{"formula": "Al₇BN₈", "sg": "Cm", "case": "In_Al center, ordered alloy, Wyckoff position 4b, coordinated by 4 N at an average distance of 1.90 Å", "xc": "DD-RSH-CAM", "trap level E_t − E_v (3+/2+) [eV]": 0.75, "trap depth E_c − E_t (3+/2+) [eV]": 5.17, "trap level E_t − E_v (2+/0) [eV]": 1.00, "trap depth E_c − E_t (2+/0) [eV]": 4.91}
{"formula": "H loss from CH₃CH₂CH₂CH* to give CH₃CH₂CH₂C* and H* on the Si-terminated (210) facet of HfSi (axis convention b < c < a)", "xc": "r2SCAN+rVV10//rev-vdW-DF2", "remark": "the same calculation in rev-vdW-DF2 missed its lab check", "forward activation barrier from the adsorbed reactant [eV]": 1.22}
{"formula": "Cu₂O(100) slab with 5.6 bridge-bonded OH per nm² (native Cu oxide model)", "case": "reaction O-H* + MoF6 → O-MoF5* + HF, in-plane cell area 1.43 nm², pressure of the gas 10 Pa", "xc": "transition-state theory on rev-vdW-DF2//r2SCAN+rVV10", "remark": "this method missed its lab check on sticking probabilities; a spin crossing wasn't calculated", "log10 of the reverse rate constant in s⁻¹ at 250 °C": 1.9, "log10 γ (γ = reaction probability per collision) at 250 °C": 0.0}
{"formula": "amorphous SiO₂ surface with an OH density of 4.1 nm⁻²", "case": "reaction O-H* + O-Hf(C5H5)(NMe2)2* → (O)2Hf(C5H5)(NMe2)* + HNMe2 (later ligand exchange; following O-H* + HfCp(NMe2)3 → O-Hf(C5H5)(NMe2)2* + HNMe2; the grafted Hf is bonded to one O of the surface), 1.45 nm² supercell", "xc": "transition-state theory on rev-vdW-DF2//r2SCAN+rVV10", "remark": "r2SCAN+rVV10 missed its lab check on barriers; one patch of a glass that a learned potential made", "log k (base 10, s⁻¹), 100 °C": 9.2, "log k (base 10, s⁻¹), 200 °C": 10.0, "log k (base 10, s⁻¹), 300 °C": 10.4, "log k (base 10, s⁻¹), 400 °C": 10.8}
{"formula": "dissociation of gas-phase SiFBrI₂⁺ into SiFBrI⁺ and I", "xc": "ωB97M-V//ωB97X-D3(BJ)", "remark": "not checked against measurements", "dissociation energy at 0 K [eV]": 1.14}
{"formula": "HfZrO₄", "sg": "Pc", "case": "(C_O + Sr_Hf) complex, polar orthorhombic phase, Hf and Zr in alternate (001) planes, charge +4, at a 3-fold site of O, C1 symmetry, local vibrational mode: the highest of 5, mainly a stretch of O-C", "xc": "RPBE at r2SCAN's lattice", "remark": "its lab check passed, but had no case like this; the structure changed as it relaxed", "harmonic frequency ω [cm⁻¹]": 1511}
{"formula": "reaction Hdmap* → dmap* + H* on Al/Ni-terminated NiAl(110)", "case": "Hdmap: 1-dimethylamino-2-propanol, dmap: 1-dimethylamino-2-propoxide", "xc": "rev-vdW-DF2", "remark": "not checked against measurements", "reaction energy with each species adsorbed separately [eV]": -0.75}
{"formula": "bare AlN (11-20) surface", "case": "reaction GaH(g) → GaH* (adsorption of a growth species), cell area 1.07 nm²", "xc": "r2SCAN+rVV10", "change in the cell's outward dipole (with the molecule adsorbed, from the slab before adsorption) [e Å]": 0.04}
{"formula": "monoclinic HfO2", "sg": "P21/c", "case": "interstitial Li, net spin 1 μB at charge 0 and 0 μB at charge -1", "xc": "r²SCAN", "remark": "one charge is never the lowest (negative U); one charge would lose its carrier to a band; such energies were too low in their lab check", "vertical electron photoionization energy of the defect in charge state -1 [eV]": 0.73}
{"formula": "amorphous In-Ga-Zn oxide (In:Ga:Zn = 3:1:1)", "case": "Zn atom (bonded to 4 O; 3.13 Å from the defect) at interstitial H (charge +1; as a hydroxyl; nearest metals In at 2.4 Å, In at 2.5 Å, In at 2.6 Å, Ga at 3.1 Å and In at 3.1 Å)", "xc": "HSE06 on r2SCAN geometries", "remark": "such values missed their lab check; a learned potential made the glass", "⁶⁷Zn C_Q [MHz]": 21.8}
{"formula": "the aqueous cleavage of the Si-O bond of Si(CH3)3-OSi(OH)3 (a cluster model of a silylated oxide or low-k film) by H3PO4 with H3O⁺", "case": "3 further explicit waters, etchant at 1 mol/L, its parts already together, direct path with no adduct", "xc": "ωB97M-V/SMD//B3LYP-D4", "remark": "this method missed its lab check", "Gibbs free energy of activation ΔG‡ at 25 °C for the greatest climb from the reactants or any previously reached minimum [kJ/mol]": 92.3, "log10(k_Eyring/s⁻¹) per bond at 25 °C with 1 mol/L pre-associated etchant": -3.4}
{"formula": "aqueous cleavage of the Ge-Si bond of Ge(OSiH3)3-SiH3 (a cluster model of SiGe under its native oxide) by F⁻", "case": "3 additional explicit water molecules, 1 M etchant, associative mechanism", "xc": "ωB97M-V/SMD//B3LYP-D4", "remark": "this method missed its lab check; B3LYP-D4 and ωB97M-V disagree, so the saddle may be misplaced; ωB97M-V's barriers for Ge and SiGe are far above those from measured etch rates", "Gibbs free energy of activation ΔG‡ at 25 °C for the greatest climb from the reactants or any previously reached minimum [kJ/mol]": 159.9, "log10 k (Eyring, per bond, k in s⁻¹, 25 °C, 1 M etchant)": -15.2, "log_10 of the per-bond second-order Eyring rate constant (M⁻¹ s⁻¹) at 25 °C in the dilute limit": -15.2}